Crystal & Symmetry & Case & Method & Remark & Result \\
\hline
clean Ga-adatom GaN(0001)-(2×2) surface & - & neutral Sb atom on N's site, 1.05 nm² cell & rev-vdW-DF2//r2SCAN+rVV10 & r2SCAN+rVV10 missed its lab check; includes a rearrangement of the surface & ΔE(6→4), negative when favorable -0.78 eV \\
amorphous In-Ga-Zn-O (In:Ga:Zn = 3:2:1) & - & In atom (with a share of the trapped electrons; neighbours O at 2.11, 2.18, 2.21 and 2.37 Å; nearest metal In at 2.88 Å; 5.15 Å from the defect) at interstitial H (charge -1; as a hydroxyl; nearest metals Zn at 2.4 Å, Zn at 2.6 Å, Ga at 2.7 Å, In at 2.7 Å and In at 3.0 Å) & HSE06 on r2SCAN geometries & such values missed their lab check, which had only other elements; a learned potential made the glass; metals trap two of the electrons, and in HSE06 such forms are almost never as stable as charge +1; includes a lasting rearrangement of the glass & C_Q(¹¹⁵In) 389 MHz; quadrupolar asymmetry parameter η$_{Q}$ 0.09 \\
polar orthorhombic (Pca21) HfO2 with Ce on 12.5% of the cation sites & - & (001) film at 0% biaxial strain, one quasi-random Hf28Ce4O64 cell, uniform polarization reversal with the polar and spacer layers swapping roles & r2SCAN+rVV10 & not checked against measurements & ferroelectric switching barrier 62.6 meV per formula unit; total energy change on polarization reversal with the dopant configuration frozen 6.4 meV per formula unit; P$_{s}$ = ΔP/2 along the c axis 48.7 μC/cm² \\
amorphous Ga-Zn-O with Ga:Zn = 5:1 & - & O atom (neighbours Ga at 1.86 Å (which has 4 O), Ga at 1.87 Å (5 O), Ga at 1.87 Å (5 O)), defect-free, quenched sample 1, 1 eV broadening, energy scale calibrated to ZnO's measured peak & LAK with a full core hole on r2SCAN geometries & such values missed their lab check; a learned potential made the glass & X-ray absorption onset E$_{onset}$ at the O K edge (0.25 Mb criterion) 533.38 eV; centre of gravity of the oxygen K-edge X-ray absorption spectrum over 528–548 eV 538.84 eV; energy of the 1st of 3 peaks in the oxygen K-edge X-ray absorption spectrum 535.5 eV; photon energy of O K-edge absorption peak 2 of 3 538.2 eV; O K-edge XAS peak energy E$_{peak}$ (3rd of 3) 545.0 eV \\
Pb$_{2}$ZrTiO$_{6}$ & R3m & Rh incorporated on the Pb sublattice, on the 3a site with 9 O neighbours at a mean 2.77 Å, in the growth that favours it most, with chemical potentials relative to the elements of 0 eV for Rh and -0.93 eV for Pb & r2SCAN with HSE06 band edges & not checked against measurements & formation energy at the VBM for charge state +4 -1.35 eV; formation energy at the VBM for charge state +3 -0.68 eV; formation energy at the VBM for charge state +2 -0.41 eV; formation energy at the VBM for charge state +1 0.30 eV; formation energy at the VBM for charge state 0 1.80 eV; formation energy at the VBM for charge state -1 3.53 eV \\
Li/P co-doped rocksalt AlN with 16.7% Li and 16.7% P on the cation sites & - & stress-free, one quasi-random Al32Li8P8N48 cell & r2SCAN+rVV10 & not checked against measurements & cell parameter a 4.066 angstrom \\
gaseous C6H5I & - & name: iodobenzene & binary-encounter-Bethe (BEB) theory on G0W0 levels//ωB97X-D3(BJ) & not checked against measurements & peak position of the electron-impact ionization cross section 66 eV \\
rutile GeO$_{2}$ & - & Ni incorporated on the Ge sublattice & HSE06 hybrid DFT & this method missed its lab check & most positive stable charge state 0.00 e; minimum stable charge state -2 e \\
Al_2 cluster on the bare TiSi$_{2}$(001) surface of the C54 phase & - & lowest form found, unreacted with the surface & r2SCAN+rVV10 & this method missed its lab check; rests on an intact structure that is metastable against reacting with the surface; the thin slab distorts; the surface is metastable, as it has a lower form & energy gain per atom on clustering of isolated adatoms (positive if clustering is favorable) 0.32 eV; binding energy of one atom to the rest of the adsorbed cluster, relative to an isolated adatom (positive if bound) 0.64 eV \\
vacancy-compensated La-doped ZrO$_{2}$ in the antipolar Pbca structure, 6.25% La on cation sites, 1.56% V_O on O sites & - & clamped to the polar phase's (111) plane at +1% biaxial strain, in its own lowest orientation, one quasi-random Zr30La2O63 cell & HSE06 on r2SCAN+rVV10 geometries & not checked against measurements & energy relative to the polar orthorhombic Pca2_1 film 0.2 meV per formula unit \\
α-cristobalite SiO$_{2}$(101) with 4.9 NH$_{2}$ per nm² & - & etch step (*O)3Si(NH2) + HF(g) + HF(g) → (*O)2SiF(NH2) + *OH + HF(g) (HF breaking the Si-O back bond, with a second HF as the proton's relay), 1.63 nm² cell & r2SCAN+rVV10 & the surface is metastable, as it has a lower form & HOMO level of the slab before the etch step (E$_{vac}$ = 0) -5.93 eV; vacuum-referenced lowest unoccupied eigenvalue of the slab prior to the step -0.50 eV; E$_{HOMO}$ − E$_{vac}$ of the slab (after the step, any gaseous product desorbed) -5.98 eV; vacuum-referenced energy of the slab's lowest unoccupied state after reaction and desorption of any volatile product -0.68 eV \\
a single Mo adatom on Ti(0001) under 3% of biaxial tension & - & - & DFT (PBEsol) & not checked against measurements; functionals disagree on its spin & adatom–surface atom exchange barrier, E$_{ex}$ 0.236 eV \\
amorphous Ga-Zn-O with Ga:Zn = 1:1 & - & Ga atom (bonded to 4 O; 2.91 Å from the defect) at an O vacancy holding two H (charge 0; as two H on metals; the missing O was bonded to 2 Ga and 1 Zn; nearest metals Ga at 1.8 Å, Ga at 1.9 Å, Zn at 2.4 Å, Zn at 2.6 Å and Ga at 3.4 Å) & LAK on r2SCAN geometries & such values missed their lab check; a learned potential made the glass; includes a lasting rearrangement of the glass & NQCC C_Q for Ga-71 -16.2 MHz \\
amorphous In-Ga-Zn-O (In:Ga:Zn = 2:1:2) & - & Zn atom (neighbours O at 1.92, 1.96 and 1.97 Å; H at 1.87 Å; nearest metal In at 2.96 Å; 1.87 Å from the defect) at an O vacancy holding one H (charge +1; as H on metal; the missing O was bonded to 2 In and 1 Zn; nearest metals In at 2.0 Å, Zn at 2.1 Å, In at 2.1 Å, Zn at 2.9 Å and Ga at 3.6 Å) & LAK on r2SCAN geometries & such values missed their lab check; a learned potential made the glass & ⁶⁷Zn quadrupolar coupling constant C_Q 27.4 MHz; quadrupolar asymmetry parameter η$_{Q}$ 0.20 \\
MgZn$_{3}$Se$_{4}$ & P-43m & Y incorporated on the Mg sublattice, an ordered alloy & r2SCAN meta-GGA & - & Bader charge of the Y atom in charge state +1 1.95 e \\
interstitially incorporated V in amorphous Ti$_{38}$B$_{25}$N$_{37}$ & - & relaxed from the largest voids, mean over sites & r2SCAN meta-GGA & not checked against measurements; a learned potential made the glass; the glass settled further at some sites & dissolution energy relative to bulk V -0.71 eV \\
elementary step HCOOH(ad) → HCOO(ad) + H(ad) on acac-modified Rh(111) (ligand density 1.9 nm⁻²) & - & 1.57 nm² cell, acac: acetylacetonate & harmonic transition-state theory on r2SCAN+rVV10//rev-vdW-DF2 & the same calculation in rev-vdW-DF2 missed its lab check on clean surfaces' barriers; the slab's lower magnetic state isn't used & log₁₀ of the forward rate constant k$_{f}$ (s⁻¹) at 200 °C 11.9; log₁₀ of the forward rate constant k$_{f}$ (s⁻¹) at 300 °C 12.1; log₁₀ of the forward rate constant k$_{f}$ (s⁻¹) at 400 °C 12.3; log₁₀(k_−1/s⁻¹), reverse step, per site with θ = 1 for each reacting adsorbate, T = 300 °C 5.9 \\
2H-WS2 (P63/mmc) with Fe on 4.17% of the W sites (7.7×10²⁰ cm⁻³) & - & bulk layered crystal, periodic array of neutral dopants, at the undoped r2SCAN+rVV10 lattice, site symmetry -6m2, no spin-orbit coupling & TASK on r2SCAN+rVV10 geometries & not checked against measurements; another form is close in energy, and other methods may prefer it & E$_{C}$(doped) − E$_{C}$(undoped) with the host cores aligned 0.045 eV; unfolded spectral weight of the conduction band minimum 86 %; Fe character of the CBM 9.4 %; CBM spin splitting (minority − majority) -0.111 eV \\
(-111)-oriented monoclinic HfO$_{2}$ after surface hydroxylation (2.3 × 10¹⁴ terminal and 2.3 × 10¹⁴ bridging OH groups/cm²) & - & surface O atom (bonded to 3 Hf, and to N of the adsorbate; 1.2 Å below the adsorbate-free surface's top heavy atom) beside intact adsorbed NH, coverage 0.76 per nm² & r2SCAN on r2SCAN+rVV10 geometries & - & Bader effective charge of oxygen in the ground state -0.95 e; Bader charge of O with the core hole (hole charge included) -0.57 e \\
AlAs & F-43m & V_Al at the Al core of the 90° Shockley partial dislocation, Burgers vector 1/6⟨112⟩, line along ⟨110⟩, glide plane (111), core structure: glide set, with the double-period reconstruction, one defect per 16.1 Å of line & r2SCAN meta-GGA & this method missed its lab check in Si; includes the potential of a charged line, which depends on the cell & E$_{b}$ to the dislocation (E$_{b}$ > 0 attractive), E$_{F}$ at midgap, q$_{core}$ = +1, q$_{bulk}$ = -2 3.27 eV; binding energy to the dislocation in charge state +1 (positive = attractive) 4.23 eV; binding energy to the dislocation in charge state -1 (positive = attractive) 2.20 eV \\
gas-phase protonolysis Ir(hfac)(CO)$_{2}$ + HCl → IrCl(CO)$_{2}$ + Hhfac & - & Hhfac: hexafluoroacetylacetone (enol), hfac: hexafluoroacetylacetonate & transition-state theory with Eckart tunneling on r2SCAN-D4//ωB97X-D3(BJ) & the same calculation in ωB97M-V missed its lab check on rates & log10(k$_{∞}$/cm³ molecule⁻¹ s⁻¹) at 100 °C -23.6; log10(k$_{∞}$/cm³ molecule⁻¹ s⁻¹) at 200 °C -21.3; log10(k$_{∞}$/cm³ molecule⁻¹ s⁻¹) at 300 °C -19.8; log10(k$_{∞}$/cm³ molecule⁻¹ s⁻¹) at 400 °C -18.7 \\
Zr in place of one Si atom 1.4 Å below the Si-terminated MnP-type RhSi(011) surface & - & axes b < a < c & rev-vdW-DF2 & this method missed its lab check on pure metals; a whole plane shifted sideways, so it may depend on the slab's size & Zr-for-Si substitution energy vs. solid zirconium and silicon 1.17 eV \\
HfO$_{2}$:Ba (Pca2₁, 6.25% cation-site substitution, 3.12% of O sites vacant for charge balance) & - & clamped to the polar phase's (111) plane at +2% biaxial strain, in its own lowest orientation, one quasi-random Hf30Ba2O62 cell & r2SCAN meta-GGA & not checked against measurements & shortest lattice parameter of the pseudocubic cell 5.080 angstrom; middle pseudocubic lattice parameter 5.157 angstrom; longest pseudocubic axis 5.296 angstrom \\
amorphous In-Zn-O with In:Zn = 1:5 & - & Zn atom (bonded to 5 O; to 4 O without the defect; 3.63 Å from the defect) at an O vacancy (charge +2; the missing O was bonded to 4 Zn; nearest metals Zn at 2.1 Å, Zn at 2.4 Å, Zn at 2.5 Å, Zn at 3.1 Å and Zn at 3.2 Å) & r2SCAN meta-GGA & such values missed their lab check; a learned potential made the glass; includes a lasting rearrangement of the glass & ⁶⁷Zn quadrupolar coupling constant C_Q 18.9 MHz; quadrupolar asymmetry parameter η$_{Q}$ 0.63 \\
gas-phase abstraction SiH(N(CH3)2)3 + CH3 → SiH(N(CH2)(CH3))(N(CH3)2)2 + CH4 & - & - & ωB97X-D3(BJ) & - & ΔS$_{rxn}$ at 298 K and 1 bar 3.8 J/(mol K); ZPE contribution to the enthalpy of reaction 4.3 kJ mol⁻¹ \\
amorphous InGaZnO$_{4}$ with an amorphous Al$_{2}$O$_{3}$ overlayer & - & O atom (bonded to 1 Ga at 1.89 Å, 2 Zn at 2.05 to 2.06 Å and 1 In at 2.29 Å; 2.5 Å from the defect's centre; 5.7 Å into the amorphous InGaZnO4 from the other interface) at an O vacancy (charge 0; 6.4 Å into the amorphous InGaZnO4 from the interface) in a stack & HSE06 ΔSCF & atoms' shifts narrowly missed their lab check; one small model of the interface & O 1s core-level shift with respect to the mean binding energy in the interior of a-InGaZnO$_{4}$ without the defect 0.03 eV \\
the aqueous cleavage of the Si-Si bond of SiH3-SiH3 (a cluster model of silicon) by HF2⁻ & - & 4 further explicit waters, etchant at 1 mol/L, associative path & LC-ωPBE-D3(BJ)/SMD//B3LYP-D4 & this method missed its lab check & Gibbs energy change ΔG for forming the prereaction complex from the separated reactants at 25 °C 27.9 kJ mol⁻¹; relative Gibbs energy of TS1 (Si-F formation, 25 °C, separated reactants taken as zero) 72.8 kJ mol⁻¹; Gibbs free energy of the first intermediate (adduct) relative to the separated reactants at 25 °C 64.8 kJ mol⁻¹; relative free energy of the bond-cleaved second intermediate bearing a new group on its center (25 °C, sum of isolated reactants set to zero) 105.7 kJ mol⁻¹; Gibbs free energy of TS3 (2 H transfers) relative to the separated reactants at 25 °C 110.6 kJ mol⁻¹; Gibbs free energy change from the separated reactants to the product complex at 25 °C -63.5 kJ mol⁻¹ \\
ZB InP & - & In antisite on the P site, charge +3, spin 1/2, about Cs symmetry, nucleus: In with 4 P at 2.54 to 2.61 Å, 5.8 Å from the atom with the most spin, mean of 2 alike & HSE06 hybrid DFT & this charge is never the stable one; the isotropic part lacks core polarization & smallest-magnitude principal component of the indium-115 hyperfine interaction 45.5 MHz; intermediate-magnitude principal value of the ¹¹⁵In hyperfine tensor 46.7 MHz; largest-magnitude principal value of the ¹¹⁵In hyperfine tensor 74.2 MHz \\
amorphous In-Zn-O with In:Zn = 2:1 & - & O atom (bonded to 4 In; 3.96 Å from the defect) at an O vacancy (charge 0; the missing O was bonded to 3 In; nearest metals In at 1.6 Å, In at 2.0 Å, In at 2.4 Å, Zn at 3.1 Å and In at 3.5 Å) & LAK on r2SCAN geometries & such values missed their lab check; a learned potential made the glass & C_Q(¹⁷O) -2.33 MHz \\
gas-phase reaction WCl5 + SiH3OH → W(OSiH3)Cl4 + HCl & - & second reactant: a molecular model of a lone silanol, in its smallest model; surface modeled: silica & r2SCAN-D4//ωB97X-D3(BJ) & not checked against measurements; strong spin-orbit coupling is left out & 298 K activation enthalpy for the doublet channel measured from the separated-reactant asymptote -13.1 kJ mol⁻¹ \\
ligand redistribution NbH$_{2}$Cl$_{3}$(g) + BH$_{3}$(g) → NbH$_{3}$Cl$_{2}$(g) + BH$_{2}$Cl(g) & - & - & collision-limit rate theory on ωB97M-V//ωB97X-D3(BJ) & not checked against measurements; no saddle was found, and the real rate may be far lower; the pair may be trapped as a complex & log10 k$_{∞}$ at 100 °C (upper limit, k$_{∞}$ in cm³ molecule⁻¹ s⁻¹) -12.5; log10 k$_{∞}$ at 200 °C (upper limit, k$_{∞}$ in cm³ molecule⁻¹ s⁻¹) -11.7; log10 k$_{∞}$ at 300 °C (upper limit, k$_{∞}$ in cm³ molecule⁻¹ s⁻¹) -11.1; log10 k$_{∞}$ at 400 °C (upper limit, k$_{∞}$ in cm³ molecule⁻¹ s⁻¹) -10.7 \\
amorphous In-Ga-Zn oxide (In:Ga:Zn = 1:2:1) & - & In atom (bonded to 6 O; 3.55 Å from the defect) at interstitial H (charge -1; as a hydroxyl; nearest metals Zn at 2.5 Å, Zn at 2.5 Å, Ga at 2.6 Å, Ga at 2.6 Å and Ga at 2.9 Å) & r2SCAN meta-GGA & not checked against measurements; a learned potential made the glass; metals trap two of the electrons, and in HSE06 such forms are almost never as stable as charge +1; includes a lasting rearrangement of the glass; without the cell's charged background, about 0.2 eV higher per unit of positive charge; with the core hole its sign may differ & initial-state In 1s binding energy relative to the average for indium in the defect-free film -0.25 eV; In 1s binding energy shift in the initial-state approximation, relative to the same atom without the defect 0.09 eV \\